Computed values

When a H–H defect pair (H<sub>i</sub>–H<sub>i</sub>) in theta-Al<sub>2</sub>O<sub>3</sub> (charge +1, spin 1/2, about C1 symmetry, nucleus: O with 3 Al at 1.74 to 1.83 Å, 2.46 Å from the atom with the most spin) is calculated with hybrid DFT (HSE06) (remark: this charge is never the stable one), the principal component of A(¹⁷O) with the smallest absolute value is -24.1 MHz, the intermediate-magnitude principal value of the ¹⁷O hyperfine tensor is -24.2 MHz, the largest-magnitude principal value of the ¹⁷O hyperfine tensor is -45.4 MHz and the core-polarization contribution to the ¹⁷O isotropic hyperfine coupling constant is 5.08 MHz. We ran hybrid DFT (HSE06) on Si on Ga's site next to Zn on Ga's site in beta-Ga2O3 [C2/m] (charge +1, spin 1/2, on the Ga site with 4 O at a mean 1.84 Å and the Ga site with 4 O at a mean 1.84 Å, about C1 symmetry, nucleus: O with 2 Ga at 1.91 to 2.03 Å and 1 Zn at 2.02 Å, with the most spin) and found that its principal component of A(¹⁷O) with the smallest absolute value is 43.2 MHz, its intermediate-magnitude principal value of the ¹⁷O hyperfine tensor is 43.7 MHz, its largest-magnitude principal value of the ¹⁷O hyperfine tensor is -295 MHz and its core-polarization contribution to the ¹⁷O isotropic hyperfine coupling constant is 97.1 MHz. We ran hybrid DFT (HSE06) on Ti on Mg's site next to a vacancy of O in MgO [Fm-3m] (charge -1, spin 3/2, about C4v symmetry, nucleus: O with 5 Mg at 2.01 to 2.12 Å and 1 Ti at 2.24 Å, 2.24 Å from the atom with the most spin, mean of 4 alike) and found that its principal component of A(¹⁷O) with the smallest absolute value is 1.01 MHz, its intermediate-magnitude principal value of the ¹⁷O hyperfine tensor is -2.40 MHz, its largest-magnitude principal value of the ¹⁷O hyperfine tensor is -3.39 MHz and its core-polarization contribution to the ¹⁷O isotropic hyperfine coupling constant is 1.28 MHz. When a Ta–S defect pair (Ta<sub>Hf</sub>–S<sub>O</sub>) in monoclinic HfO<sub>2</sub> [P2<sub>1</sub>/c] (charge -1, spin 1, on the O site with 3 Hf at a mean 2.08 Å, about C1 symmetry, nucleus: O with 3 Hf at 2.13 to 2.18 Å and 1 Ta at 2.19 Å, 2.19 Å from the atom with the most spin) is calculated with hybrid DFT (HSE06), the principal component of A(¹⁷O) with the smallest absolute value is -0.55 MHz, the intermediate-magnitude principal value of the ¹⁷O hyperfine tensor is -4.49 MHz, the largest-magnitude principal value of the ¹⁷O hyperfine tensor is 4.64 MHz and the core-polarization contribution to the ¹⁷O isotropic hyperfine coupling constant is 1.93 MHz. When Ca on Y's site next to Ge on Y's site in cubic Y2O3 [Ia-3] (charge +1, spin 1/2, on the Y site with 6 O at a mean 2.28 Å and the Y site with 6 O at a mean 2.28 Å, about C1 symmetry, nucleus: O with 4 Y at 2.20 to 2.36 Å, 2.75 Å from the atom with the most spin) is calculated with hybrid DFT (HSE06), the principal component of A(¹⁷O) with the smallest absolute value is -2.47 MHz, the intermediate-magnitude principal value of the ¹⁷O hyperfine tensor is -2.61 MHz, the largest-magnitude principal value of the ¹⁷O hyperfine tensor is -34.7 MHz and the core-polarization contribution to the ¹⁷O isotropic hyperfine coupling constant is 9.03 MHz.